Simulation summary

crystal, space group, case, method, remark, result
Pt, Fm-3m, "free-standing 1.72 nm diameter [110] nanowire, 43 atoms per repeat", r2SCAN on rescaled PBEsol geometries, not checked against measurements, excess energy with respect to bulk at 0 K 0.416 eV atom⁻¹; excess energy per unit nominal surface area at 0 K 1.89 J/m^2
tetragonal copper dialuminide (CuAl2), "I4/mcm, tetragonal", "freestanding NW (wire axis ∥ [001], D = 0.83 nm), modeled as a periodic Al12Cu6 cell of 18 atoms", PBEsol on rescaled r2SCAN geometries, not checked against measurements, excess energy with respect to bulk at 0 K 0.672 eV atom⁻¹; excess energy per unit nominal surface area at 0 K 1.54 J/m^2
hexagonal cobalt (Co), "P6_3/mmc, hexagonal", "isolated 0.49 nm thick (11-20) slab, 4 monolayers", RPBE on rescaled PBEsol geometries, not checked against measurements, excess energy with respect to bulk at 0 K 0.612 eV atom⁻¹; excess energy per unit nominal surface area at 0 K 2.22 J/m^2
cubic nickel monoaluminide (NiAl), "Pm-3m, cubic", "isolated 1.07 nm thick (111) slab, 13 atomic planes, top and bottom surfaces terminated by aluminum", RPBE on rescaled r2SCAN geometries, not checked against measurements, energy per atom relative to the bulk crystal at 0 K (excess atoms referenced to Al metal) 0.190 eV atom⁻¹; 0 K surface excess energy per nominal area with a metallic Al reservoir for off-stoichiometric atoms 1.34 J/m^2
hexagonal tungsten carbide (WC), "P-6m2, hexagonal", "isolated 4.12 nm thick (0001) slab, 29 atomic planes, top and bottom surfaces terminated by tungsten", PBEsol on rescaled r2SCAN geometries, not checked against measurements, energy per atom relative to the bulk crystal at 0 K (excess atoms referenced to W metal) 0.114 eV atom⁻¹; 0 K surface excess energy per nominal area with a metallic W reservoir for off-stoichiometric atoms 3.63 J/m^2
orthorhombic titanium disilicide (TiSi2), "Fddd, orthorhombic", "isolated 2.98 nm thick (001) slab, a < b < c setting, 14 atomic planes", DFT-r2SCAN, not checked against measurements, excess energy with respect to bulk at 0 K 0.117 eV atom⁻¹; excess energy per unit nominal surface area at 0 K 2.01 J/m^2
cubic aluminum (Al), "Fm-3m, cubic", "freestanding NW (wire axis ∥ [100], D = 0.45 nm), 4 atoms per unit cell", PBEsol on rescaled r2SCAN geometries, "not checked against measurements; run without spin, though it may be magnetic", excess energy with respect to bulk at 0 K 1.374 eV atom⁻¹; excess energy per unit nominal surface area at 0 K 1.54 J/m^2
cubic AlIr, "Pm-3m, cubic", "freestanding NW (wire axis ∥ [110], D = 1.21 nm), modeled as a periodic Al18Ir18 cell of 36 atoms", RPBE on rescaled r2SCAN geometries, not checked against measurements, excess energy with respect to bulk at 0 K 0.663 eV atom⁻¹; excess energy per unit nominal surface area at 0 K 2.33 J/m^2
cubic cobalt disilicide (CoSi2), "Fm-3m, cubic", "freestanding NW (wire axis ∥ [110], D = 1.32 nm), modeled as a periodic Co14Si27 cell of 41 atoms", DFT-r2SCAN, "not checked against measurements; magnetic here, unlike the bulk, perhaps spuriously", energy per atom relative to the bulk crystal at 0 K (excess atoms referenced to Co metal) 0.474 eV atom⁻¹; 0 K surface excess energy per nominal area with a metallic Co reservoir for off-stoichiometric atoms 2.00 J/m^2
tetragonal molybdenum disilicide (MoSi2), "I4/mmm, tetragonal", "freestanding NW (wire axis ∥ [100], D = 1.26 nm), modeled as a periodic Mo10Si20 cell of 30 atoms", DFT-r2SCAN, not checked against measurements, excess energy with respect to bulk at 0 K 0.654 eV atom⁻¹; excess energy per unit nominal surface area at 0 K 2.47 J/m^2
cubic gold (Au), "Fm-3m, cubic", "isolated 0.95 nm thick (111) slab, 4 monolayers", RPBE on rescaled r2SCAN geometries, not checked against measurements, excess energy with respect to bulk at 0 K 0.124 eV atom⁻¹; excess energy per unit nominal surface area at 0 K 0.52 J/m^2
NiSi2, Fm-3m, "free-standing 1.34 nm diameter [110] nanowire, 41 atoms per repeat, as Ni14Si27", DFT-r2SCAN, not checked against measurements, energy per atom relative to the bulk crystal at 0 K (excess atoms referenced to Ni metal) 0.358 eV atom⁻¹; 0 K surface excess energy per nominal area with a metallic Ni reservoir for off-stoichiometric atoms 1.47 J/m^2